Calculated properties

| Compound | Space group | Method | Magnetization M [μ_B/atom] |
|---|---|---|---|
| NbFeAs | Pnma, orthorhombic | DFT (r2SCAN) | 0.00 |